## GaO (Imm2, no. 44)
mBJ results
effective mass of electrons: 0.33 m_0